When K₂Cd₂SnAs (No. 99) is calculated with r²SCAN, the mean atomic volume is 29.7 Å^3/atom.
When SrCd₅ (No. 191) is calculated with r²SCAN, the mean atomic volume is 25.0 Å^3/atom.
When SrCaNH (No. 216) is calculated with r²SCAN, the mean atomic volume is 17.8 Å^3/atom.
When CaInSeBr₃ (No. 156) is calculated with r2SCAN+rVV10, the mean atomic volume is 32.0 Å^3/atom.